Computed values

La6SbAs5 (C2/m, #12), 121Sb Mössbauer spectrum; r2SCAN+rVV10; δIS (Sb, rel. to InSb) 0.98 mm/s; e²qQ for Sb -0.08 mm/s; electric field gradient (EFG) Vzz at antimony nuclei 0.193 ×10²¹ V/m²; electric field gradient asymmetry η at the antimony nucleus 0.59
Ag4IBrCl2 (I-4); r2SCAN+rVV10; occupation n_4d per Ag atom 9.9; occupied Ag 4d band centre relative to the VBM -2.46 eV; occupation n_5p per I atom 5.4; occupied I 5p band centre relative to the VBM -2.38 eV; occupation n_4p per Br atom 5.6; occupied Br 4p band centre relative to the VBM -2.96 eV
MnFe(PO4)2 (P21/m, #11); r2SCAN+U; cell volume per atom 11.4 Å3/atom
Tl2PaI4Br2 (C2/m, #12); r2SCAN+rVV10; cell volume per atom 39.8 Å3/atom
La2AgAuGe2 (P-6m2, #187); DFT (r2SCAN); electric field gradient (EFG) Vzz at lanthanum nuclei -0.21 ×10²¹ V/m²; electric field gradient asymmetry η at the lanthanum nucleus 0.00; magnitude of CQ(La) 1.05 MHz; highest ν_NQR(La) 0.226 MHz; electric field gradient (EFG) Vzz at silver nuclei 19.8 ×10²¹ V/m²; electric field gradient asymmetry η at the silver nucleus 0.00
MgNi3Sn2 (P6/mmm); DFT (r2SCAN); perceptual lightness L* 76; colour parameter a* 0.00; color parameter b* 9; CIELAB chroma 9
Ca2Au3Sn2 (R-3m, #166); DFT (r2SCAN); spectral width of the hyperbolic regime 0.00 eV; ⟨ε2^inter⟩ (800–2500 nm) 35
thortveitite-type Sc2Ge2O7 (C2/m); DFT (r2SCAN); electron effective mass in a direction tilted 8 degrees from the a axis 1.7 mₑ; electron effective mass me* along the b direction 3.4 mₑ; electron m* at 8° relative to the a–b plane normal 3.5 mₑ
LiAgSrCl4 (Imma); r2SCAN+rVV10; hole effective mass along the b axis 3.2 mₑ; hole eff. mass (c direction) 3.5 mₑ; hole effective mass along the a axis 7.3 mₑ
Sr2ZnSb2 (Cmc21, #36); r2SCAN+rVV10; stiffness coefficient c44 18.0 GPa; stiffness coefficient c55 30.1 GPa; stiffness coefficient c66 35.0 GPa
RbKSiSe3 (C2/m, #12); hybrid DFT (HSE06); calculated smallest direct band-gap energy Eg,dir 3.02 eV; calculated band-gap energy (incl. SOC) 2.88 eV
C30H22Co2N4O10 (P-1); r2SCAN+rVV10; band gap pressure coefficient -48.8 meV/GPa; calculated ∂Eg/∂(ln V) 1.01 eV; calculated change in the smallest direct energy gap per unit volumetric strain 0.99 eV; log-log slope of magnetic moment versus volume 0.00; modulus of hydrostatic compression 20.6 GPa
RbNi2F6 (Fd-3m, #227); r2SCAN+U; small-sphere absorption in water over the 400–700 nm range 6.1 μm²/μm³; small-sphere absorption in water over the 700–1350 nm range 24 μm²/μm³
Rb2ReBr5F (I4mm); hybrid DFT (HSE06); calculated smallest direct band-gap energy Eg,dir 2.79 eV
TlCaTeBr (R3m, #160); r2SCAN+rVV10; occupation n_6s per Tl atom 1.9; occupied Tl 6s band centre relative to the VBM -4.52 eV; occupation n_6p per Tl atom 1.1; occupation n_5s per Te atom 1.8; occupied Te 5s band centre relative to the VBM -10.05 eV; occupation n_5p per Te atom 4.9
ScHf5Fe4 (P4/mmm, #123); DFT (r2SCAN); (ρλ)_max (worst transport axis) 82.2 ×10⁻¹⁶ Ω m²; transport spin polarization Pt 33 %
CsTlCeCl6 (P-31c, #163); hybrid DFT (HSE06); calculated energy band gap 2.63 eV
La3Rh2In3Ge (P-62m, #189); DFT (r2SCAN); g(EF) 0.45 per eV per atom
Hf3Ni2Zn9 (Immm, #71); DFT (r2SCAN); Hf 5d PDOS at EF (states/eV/Hf atom) 0.84; Ni 3d PDOS at EF (states/eV/Ni atom) 0.44; Zn 3d PDOS at EF (states/eV/Zn atom) 0.013
MgZnTe2 (I-42d, #122); r2SCAN+rVV10; distance between the nearest zinc and tellurium atoms 2.65 Å; distance between the nearest magnesium and tellurium atoms 2.78 Å
Pd3CdH (Pm-3m, #221); DFT (r2SCAN); ε2^inter(0.5 eV) 13; ε2^inter(0.75 eV) 20; ε2^inter(1 eV) 21; ε2^inter(1.25 eV) 18; ε2^inter(1.5 eV) 20; ε2^inter(2 eV) 17
Rb3Ac2InO6 (C2/m, #12); DFT (r2SCAN); mh at 10° to [100] 1.6 mₑ; hole effective mass along the b axis 2.0 mₑ; mh* (10° from c*) 7.0 mₑ
Ba2AgAu3Ge4 (P-4m2, #115); DFT (r2SCAN); mean Bader atomic volume of barium 25.3 Å³; mean Bader atomic volume of silver 20.9 Å³; mean Bader atomic volume of gold 25.5 Å³; mean Bader atomic volume of germanium 20.0 Å³
hexagonal Pd2Ge (P-62m, #189); DFT (r2SCAN); occupation n_4d per Pd atom 9.3; centre of gravity of the occupied Pd 4d states with respect to the Fermi energy -3.28 eV; occupation n_4s per Ge atom 1.4; centre of gravity of the occupied Ge 4s states with respect to the Fermi energy -9.35 eV; occupation n_4p per Ge atom 2.7; centre of gravity of the occupied Ge 4p states with respect to the Fermi energy -4.17 eV